Compound, Symmetry, System, Method, Remark, Result
HfZrO4, Pc, "W on Hf's site next to interstitial H, net spin 1 μB at charge 0 and 2 μB at charge -1, in a metastable form at charge 0", HSE06, -, (0/1-) CTL above the VBM 3.93 eV; (0/1-) CTL below the CBM 1.69 eV
Aurivillius-phase SrBi₂Ta₂O₉, Cmc2₁, barium on the tantalum site, HSE06, the host's gap is unsure, (1+/1-) CTL above the VBM 1.20 eV; (1+/1-) CTL below the CBM 2.56 eV; (1-/3-) CTL above the VBM 1.87 eV; (1-/3-) CTL below the CBM 1.89 eV
cubic Y₂O₃, Ia-3, "fluorine on the oxygen site paired with zirconium on the yttrium site, most favourable atomic arrangement for each defect charge", DD-r2SCAN, not checked against measurements, (0/1-) CTL above the VBM 6.04 eV; rate of change with pressure of E_T − E_V for the (0/-1) level 19 meV/GPa; pressure coefficient of the energy separation from the (0/-1) level up to the CBM 10 meV/GPa
4H-SiC, -, "scandium on the silicon site paired with oxygen at an interstitial site, most favourable atomic arrangement for each defect charge", HSE06, the spin is unsure; not checked against measurements, (1+/0) CTL above the VBM 0.31 eV; rate of change with pressure of E_T − E_V for the (+1/0) level 6 meV/GPa; pressure coefficient of the energy separation from the (+1/0) level up to the CBM -4 meV/GPa
an adatom of Cl on free-standing monolayer MoS2 (2H) under 2% biaxial compression, -, -, dielectric-dependent range-separated hybrid r2SCAN, such values missed their lab check, (1+/0) CTL above the VBM 0.64 eV; (1+/0) CTL below the CBM 2.38 eV; vacuum-referenced (+1/0) charge transition level -5.94 eV; (0/1-) CTL above the VBM 1.65 eV; (0/1-) CTL below the CBM 1.36 eV; vacuum-referenced (0/-1) charge transition level -4.93 eV
sapphire (Al₂O₃), -, "iridium at an interstitial site, most favourable atomic arrangement for each defect charge", r2SCAN, not checked against measurements, (2+/1+) CTL above the VBM 3.77 eV; rate of change with pressure of E_T − E_V for the (+2/+1) level 7 meV/GPa; pressure coefficient of the energy separation from the (+2/+1) level up to the CBM 43 meV/GPa
luzonite Ga₀.₇₅Al₀.₂₅As, P-43m, "barium on the gallium site, chemically ordered alloy", HSE06, not checked against measurements, (1+/0) CTL above the VBM 0.23 eV; (1+/0) CTL below the CBM 1.45 eV; (0/1-) CTL above the VBM 0.66 eV; (0/1-) CTL below the CBM 1.01 eV
MgZnO2, Pmc21, "Mn on Mg's site, an ordered alloy", DD-RSH-CAM, less sure for a partly filled d or f shell; the host's gap may be too wide; this method missed its lab check, (2+/1+) CTL above the VBM 0.88 eV; (2+/1+) CTL below the CBM 4.85 eV; (1+/0) CTL above the VBM 2.39 eV; (1+/0) CTL below the CBM 3.34 eV
monoclinic As₂Se₃, P2₁/c, gold at an interstitial site, DD-RSH-CAM, "a lower state may be missing; spin-orbit coupling matters here, and is left out; less sure for a partly filled d or f shell; this method missed its lab check", (1+/1-) CTL above the VBM 1.65 eV; (1+/1-) CTL below the CBM 0.51 eV
GaAl7N8, Cm, "Li on Ga's site, an ordered alloy", DD-RSH-CAM, -, (1-/2-) CTL above the VBM 2.47 eV; (1-/2-) CTL below the CBM 3.52 eV
diamond (C), -, "substitutional molybdenum, most favourable atomic arrangement for each defect charge", r2SCAN, -, (1+/0) CTL above the VBM 0.28 eV; rate of change with pressure of E_T − E_V for the (+1/0) level 1 meV/GPa; pressure coefficient of the energy separation from the (+1/0) level up to the CBM 4 meV/GPa
monoclinic BiSbTe₃, P2/m, "chlorine on the tellurium site, ordered alloy, 1e site, first shell of 2 Sb and 4 Bi atoms, mean neighbour distance 3.23 Å", DD-RSH-CAM + a hydrogenic model with r2SCAN's band mass, "an unsure finite-size correction; spin-orbit coupling matters here, and is left out; this method missed its lab check", (1+/0) CTL above the VBM 0.47 eV; (1+/0) CTL below the CBM 0.00 eV
GaAl3P4, P-43m, "Rh on Al's site, an ordered alloy", r2SCAN with HSE06 band edges, less sure for a partly filled d or f shell, (2+/1+) CTL above the VBM 0.32 eV; (2+/1+) CTL below the CBM 1.99 eV; (1+/0) CTL above the VBM 0.92 eV; (1+/0) CTL below the CBM 1.38 eV; (0/1-) CTL above the VBM 1.36 eV; (0/1-) CTL below the CBM 0.94 eV
LiNbO3-type LiTaO₃, -, gold on the tantalum site, DD-RSH-CAM, "spin-orbit coupling matters here, and is left out; less sure for a partly filled d or f shell; a charge may not be stable", (2-/3-) CTL above the VBM 3.98 eV; (2-/3-) CTL below the CBM 2.56 eV; (3-/4-) CTL above the VBM 4.22 eV; (3-/4-) CTL below the CBM 2.33 eV
substitutional As on the Ga site in freestanding GaS monolayer, -, -, r2SCAN+rVV10, such values missed their lab check, (2+/1+) CTL above the VBM -0.06 eV; (2+/1+) CTL below the CBM 2.87 eV; vacuum-referenced (+2/+1) charge transition level -6.56 eV; (1+/0) CTL above the VBM 0.57 eV; (1+/0) CTL below the CBM 2.23 eV; vacuum-referenced (+1/0) charge transition level -5.92 eV
zinc-blende GaAs, -, "nitrogen at an interstitial site, total spin moment of 1 μB in the 0 charge state and 0 μB in the -1 charge state", r2SCAN, this method missed its lab check, (0/1-) CTL above the VBM 0.71 eV; (0/1-) CTL below the CBM 0.25 eV
stibnite Sb₂S₃, Pnma, "chromium on the antimony site, Wyckoff position 4c, coordinated by 5 S at an average distance of 2.70 Å", HSE06, less sure for a partly filled d or f shell; this method missed its lab check, (0/1-) CTL above the VBM 1.08 eV; (0/1-) CTL below the CBM 0.75 eV; (1-/2-) CTL above the VBM 1.33 eV; (1-/2-) CTL below the CBM 0.51 eV
cubic BP, -, niobium on the boron site, HSE06, less sure for a partly filled d or f shell; a charge may not be stable, (2+/1+) CTL above the VBM 0.41 eV; (2+/1+) CTL below the CBM 1.55 eV; (1+/0) CTL above the VBM 0.61 eV; (1+/0) CTL below the CBM 1.35 eV
Ni_W–H_ad complex in free-standing monolayer 2H-WSe₂, -, -, dielectric-dependent range-separated hybrid r2SCAN, such values missed their lab check, (1+/0) CTL above the VBM 0.69 eV; (1+/0) CTL below the CBM 1.88 eV; vacuum-referenced (+1/0) charge transition level -5.07 eV; (0/1-) CTL above the VBM 1.50 eV; (0/1-) CTL below the CBM 1.08 eV; vacuum-referenced (0/-1) charge transition level -4.27 eV
rutile MgF₂, -, iron at an interstitial site, DD-RSH-CAM, a lower state may be missing; less sure for a partly filled d or f shell; the host's gap may be too wide; the guest may have taken a host atom's site; this method missed its lab check, (3+/2+) CTL above the VBM 6.44 eV; (3+/2+) CTL below the CBM 7.78 eV; (2+/1+) CTL above the VBM 10.70 eV; (2+/1+) CTL below the CBM 3.51 eV; (1+/1-) CTL above the VBM 11.78 eV; (1+/1-) CTL below the CBM 2.44 eV
interstitially incorporated W in amorphous GeS₂, -, "most stable site in each amorphous cell, cell-averaged", DD-PBE0 on r2SCAN geometries, not checked against measurements; a learned potential made the glass; charge or spin leaves the guest in some cells; the guest binds to a flaw of the glass in some cells; an electronic state is unsure, (2+/1+) CTL above the VBM 0.62 eV
cubic ordered Mg₀.₂₅Zn₀.₇₅Se, P-43m, "germanium on the zinc site, chemically ordered alloy", G₀W₀@r2SCAN + r2SCAN relaxation energies, the host's gap may be too narrow; not converged with the cell's size; not checked against measurements, (2+/1+) CTL above the VBM 1.41 eV; (1+/0) CTL above the VBM 1.57 eV
"single Ir interstitial in amorphous SiOₓ, x = 1.75", -, "most stable site in each amorphous cell, cell-averaged", DD-PBE0 on r2SCAN geometries, "not checked against measurements; the glass is a bond-switching model; a charge between them is left out, as it didn't stay on the guest", (3+/1+) CTL above the VBM 1.62 eV
cubic BN, -, "carbon on the nitrogen site paired with magnesium on the boron site, most favourable atomic arrangement for each defect charge", HSE06, not checked against measurements, (0/1-) CTL above the VBM 1.63 eV; rate of change with pressure of E_T − E_V for the (0/-1) level 5 meV/GPa; pressure coefficient of the energy separation from the (0/-1) level up to the CBM -2 meV/GPa
alpha-quartz SiO₂, P3₂21, "carbon on the oxygen site paired with carbon on the oxygen site, most favourable atomic arrangement for each defect charge", HSE06, not checked against measurements, (0/1-) CTL above the VBM 5.86 eV
monoclinic HfO2, P21/c, "F on O's site next to Lu on Hf's site, on the O site with 3 Hf neighbours at a mean 2.08 Å, net spin 1 μB at charge +1 and 0 μB at charge 0", HISS, the host itself traps this carrier about as well; this method missed its lab check, (1+/0) CTL above the VBM 0.74 eV; (1+/0) CTL below the CBM 5.83 eV
rutile SnO2, P42/mnm, "Y on Sn's site, net spin 1 μB at charge 0 and 0 μB at charge -1", HSE06, -, (0/1-) CTL above the VBM 0.54 eV; (0/1-) CTL below the CBM 2.32 eV
interstitially incorporated Rh in amorphous ZnSnO₃, -, "most stable site in each amorphous cell, cell-averaged", r2SCAN, "not checked against measurements; a learned potential made the glass; charge or spin leaves the guest in some cells; a charge between them is left out, as it didn't stay on the guest; inside a band", (3+/1-) CTL above the VBM 1.41 eV
interstitially incorporated Mn in amorphous HfSiO₄, -, "most stable site in each amorphous cell, cell-averaged", r2SCAN+rVV10 on r2SCAN geometries, not checked against measurements; a learned potential made the glass; charge or spin leaves the guest in some cells; inside a band, (4+/3+) CTL above the VBM -0.39 eV
Zn4SeS3, P-43m, "Ta on Zn's site, an ordered alloy", r2SCAN with HSE06 band edges, "spin-orbit coupling matters here, and is left out; less sure for a partly filled d or f shell; a charge may not be stable; the host's gap may be too narrow", (1+/0) CTL above the VBM 2.76 eV; (1+/0) CTL below the CBM 0.27 eV; (0/1-) CTL above the VBM 2.81 eV; (0/1-) CTL below the CBM 0.22 eV
an extra Sb atom in amorphous La2O3, -, mean over cells' lowest sites, PBEsol on r2SCAN geometries, not checked against measurements; a learned potential made the glass; this method may prefer other sites, (3+/1+) CTL above the VBM 1.97 eV; (1+/1-) CTL above the VBM 2.06 eV
wurtzite GaN, P6₃mc, "boron on the gallium site paired with calcium on the gallium site, most favourable atomic arrangement for each defect charge", DD-r2SCAN, not checked against measurements, (0/1-) CTL above the VBM 1.37 eV; rate of change with pressure of E_T − E_V for the (0/-1) level -17 meV/GPa; pressure coefficient of the energy separation from the (0/-1) level up to the CBM 55 meV/GPa